Computed values

* WCo3 (I4/mmm, no. 139), (100) surface plane, slab thickness = 5.3 Å: GGA-PBEsol density of states within about 0.2 eV of the Fermi level 1.358 states/eV per atom, spin polarisation near the Fermi level -41.89 %, largest spin moment on one atom 1.284 μB